{"formula": "m-HfO2 (-111) slab in vacuum (P21/c, 6 cation layers)", "case": "bare 2×1 slab", "xc": "r2SCAN on r2SCAN+rVV10 geometries", "remark": "not checked against measurements", "surface energy (mean of both faces) [J/m²]": 1.26, "energy relative to the bulk monoclinic (P21/c) phase [meV per cation]": 285.8, "magnitude of the difference between its faces' vacuum levels [eV]": 0.00}
{"formula": "Rh2Si", "sg": "Pnma", "case": "(011) surface plane, outer planes as cut: Rh2/Si2/Si2/Rh2 at depths of 0.0/0.1/1.1/1.3 Å, axes: 5.5 × 3.9 × 7.4 Å", "xc": "rev-vdW-DF2", "remark": "not checked against measurements", "surface energy (at mid-range chemical potentials) [J/m²]": 2.26, "surface energy (Si-poor limit) [J/m²]": 2.43, "surface energy (Si-rich limit) [J/m²]": 2.09}
{"formula": "T-phase (P42/nmc) Hf0.5Zr0.5O2 (101) film with 5 layers of metal ions and vacuum on both sides", "case": "indices in the a, b, c = 3.6, 3.6, 5.2 Å setting, Hf/Zr alternating plane by plane, after adsorption of 4 H2O per side per 45 Å² cell", "xc": "PBEsol on r2SCAN+rVV10 geometries", "remark": "the same calculation in r2SCAN+rVV10 missed its lab check; it may have no barrier to the lower form; only metastable", "surface energy (mean of both faces, relative to the crystal and free H2O at 0 K) [J/m²]": -0.34, "energy change from the bare film (per H2O taken up, negative if favorable) [eV]": -1.095}
{"formula": "a free-standing (011) film of 4 cation layers cut from polar orthorhombic (Pca21) ZrO2", "case": "polar axis c, with 1 × (F⁻ added on the positive face and O replaced by F on the negative face) per 38 Å² cell", "xc": "r2SCAN on r2SCAN+rVV10 geometries", "remark": "not checked against measurements", "surface energy (mean of both faces, relative to the crystal and free HF and H2O at 0 K) [J/m²]": 0.81, "energy relative to the bulk monoclinic (P21/c) phase and free HF and H2O at 0 K [meV per cation]": 527.3, "energy of the crystal that it was cut from relative to the bulk monoclinic (P21/c) phase [meV per cation]": 50.0, "vacuum level at the polarization's positive face minus that at its negative face [eV]": 1.80}
{"formula": "theta-Al2O3 (-201) slab model (space group C2/m, 10 cation layers, no substrate)", "case": "clean slab, indexed to a 11.8 × 2.9 × 5.6 Å bulk cell", "xc": "one-shot HSE06 on r2SCAN+rVV10 orbitals and geometries", "remark": "not checked against measurements", "surface energy (mean of both faces) [J/m²]": 1.26, "energy relative to the bulk α (corundum, R-3c) phase [meV per cation]": 207.0, "energy of the crystal that it was cut from relative to the bulk α (corundum, R-3c) phase [meV per cation]": 45.1}
{"formula": "a free-standing (001) film of 6 cation layers cut from β (C2/m) Ga2O3", "case": "indexed on a 12.2 × 3.0 × 5.8 Å cell, 2×1 cell, with 2 HF taken up on each face per 37 Å² cell", "xc": "PBEsol on r2SCAN+rVV10 geometries", "remark": "not checked against measurements", "surface energy (mean of both faces, relative to the crystal and free HF at 0 K) [J/m²]": -0.46, "energy relative to the bulk β (C2/m) phase and free HF at 0 K [meV per cation]": -89.1, "energy change from the bare film (per HF taken up, negative if favorable) [eV]": -2.182}
{"formula": "WSi2", "sg": "I4/mmm", "case": "(001) surface plane, outer planes as cut: W/Si/Si/W at depths of 0.0/1.3/2.6/3.9 Å, axes: 3.2 × 3.2 × 7.9 Å", "xc": "optB88-vdW//rev-vdW-DF2", "remark": "not checked against measurements", "surface energy (at mid-range chemical potentials) [J/m²]": 4.21}
{"formula": "free-standing TiO2 in the rutile structure (P42/mnm, (100) slab, thickness = 6 cation layers)", "case": "2×2 surface supercell (54 Å²), each surface carrying 3 substitutional NH on O sites", "xc": "PBEsol on r2SCAN+rVV10 geometries", "remark": "not checked against measurements", "surface energy (mean of both faces, relative to the crystal and free NH3 and H2O at 0 K) [J/m²]": 1.71, "energy change from the bare film (per O replaced by NH, taking up NH3 and giving off H2O, negative if favorable) [eV]": 1.014}